First-principles data

compound; system; method; remark; segregation energy from its most stable form, which pushes one Co off its site into an interstice, in bulk CoSi2 (negative if bound) [eV]
interstitial C at the Σ5 (310)[001] symmetric tilt grain boundary in fluorite CoSi2; most stable interstitial site, one solute atom per 0.89 nm²; DFT-r2SCAN; "not checked against measurements; it's nearly two separate defects in one place"; -1.33